Simulation summary

## AlH₂⁺ + OH + 2e⁻ channel in electron ionization of gas-phase AlH₂(OH)
ωB97M-V//ωB97X-D3(BJ) results
remark: not checked against measurements
thermodynamic threshold (T = 0 K): 12.55 eV

## WCl₃⁺ + OH + 2e⁻ channel in electron ionization of gas-phase WCl₃(OH)
CCSD(T)//ωB97X-D3(BJ) results
remark: not checked against measurements; a ground state's spin is unsure
thermodynamic threshold (T = 0 K): 12.37 eV

## baddeleyite-type HfO₂, V_O-V_O pair, charge +1, spin 1/2, on the O site with 4 Hf at a mean 2.20 Å and the O site with 3 Hf at a mean 2.08 Å, about C1 symmetry, nucleus: O with 4 Hf at 2.16 to 2.27 Å, 6.05 Å from the atom with the most spin
HSE06 results
Np↑ − Np↓ in the atom's PAW sphere: 0.005 electrons

## amorphous indium gallium zinc oxide (In:Ga:Zn = 5:1:6 in atomic ratio) with interstitial hydrogen, 162-atom sample no. 3
HSE06 results
remark: a learned potential made the glass; the activation energy is too high, to judge by measurements
long-range Em from the lowest-energy site in the +1 charge state: 1.29 eV

## rutile TiO2 with 1 Mg for Ti and 1 O vacancy in 8 formula units, lowest arrangement found, (001) film at 0% biaxial strain, space group Cm, the ideal rutile cell's axes a ≤ b, single domain at 0 K and fixed strain
LDA results
remark: the same calculation in r2SCAN+rVV10 missed its lab check; the cell is polar, so this may be a frozen ferroelectric's response; undoped rutile TiO2 comes out much too soft
average total (electronic + ionic) dielectric constant: 70.5
out-of-plane static dielectric constant: 85.6
static k-value in the a direction: 63.0
static κ along the b axis: 63.0
εc(0): 85.6

## SiC (P63mc), cleavage through a sheet of interstitial H in the (0001) plane, 4H polytype, 24.4 H per nm² or 2 per primitive cell of the plane, neutral cell, cut between atomic planes 1.89 Å apart, with Si outermost on one side and C on the other, with H on the relaxed surface after cleaving, on the side cut with Si outermost
r²SCAN results
H Bader charge: -0.66 e
shortest hydrogen-silicon distance: 1.49 Å
z(H) − z(topmost host atom): 1.49 Å

## non-polar orthorhombic (Pbcn) HfO2 with Al on 6.25% of the cation sites and compensating vacancies on 1.56% of the O sites, clamped to the polar phase's (001) plane at -1% biaxial strain, in its own lowest orientation, one quasi-random Hf30Al2O63 cell
r²SCAN results
remark: not checked against measurements
total energy relative to the ferroelectric orthorhombic (Pca2_1) film: 9.8 meV per formula unit

## S substituting for one Al atom in the top layer of Al/Ni-terminated NiAl(110), S relaxes off the site
r2SCAN+rVV10 on rescaled rev-vdW-DF2 geometries results
remark: the same calculation in rev-vdW-DF2 missed its lab check on pure metals
substitution energy ΔE_sub (S reservoir: H₂S gas minus H₂, Al reservoir: solid Al): 0.72 eV
ΔE_seg (this site minus the equivalent site at 4.2 Å depth): -2.09 eV

## elementary step MoF₅* → MoF₄* + F* on B-covered Mo(110) with 23.2 preadsorbed B atoms per nm², 1.12 nm² cell
harmonic transition-state theory on r2SCAN+rVV10//rev-vdW-DF2 results
remark: the same calculation in rev-vdW-DF2 missed its lab check on clean surfaces' barriers; a ligand has nearly left the adsorbed molecule; the saddle has no imaginary mode on a rigid slab
log10 of the forward rate coefficient in s⁻¹ at 200 °C: 11.8
log10 of the forward rate coefficient in s⁻¹ at 300 °C: 12.0
log10 of the forward rate coefficient in s⁻¹ at 400 °C: 12.2

## SiI₃⁻ formation by electron attachment to gas-phase SiFI₃ with loss of a neutral fluorine atom
PBE0-D3(BJ)//ωB97X-D3(BJ) results
remark: not checked against measurements
thermodynamic threshold (T = 0 K): 2.75 eV

## a shorted capacitor of wurtzite Al0.86Sc0.14N (0001) between Ru(0001) electrodes, 8 cation planes thick, ordered alloy with zigzag chains of the rarer cation, hcp Ru strained to fit the film, abrupt single-domain model
r2SCAN+rVV10 results
remark: not checked against measurements
algebraically smaller principal strain of the electrode made commensurate with the film (compression negative): 3.4 %
maximum in-plane principal strain applied to the electrode to match the film (positive for tension): 3.7 %

## diamond (C), point defect F_C, net spin 1 μB at charge +2 and 0 μB at charge +1
HSE06 results
remark: may be a broken-symmetry spin state
ΔQ in the one-dimensional configuration coordinate diagram (+2/+1): 2.11 amu^½ Å
ΔR_max between charge states +2 and +1: 0.46 Å